According to r2SCAN, ordered Zr₀.₂₅Ti₀.₇₅Ru [Pmmm] has an electronic DOS at the Fermi energy of 0.25 per eV per atom.

At the r2SCAN level, CrNi₁₄Al [P4/mmm] shows an electronic DOS at the Fermi energy of 0.95 per eV per atom.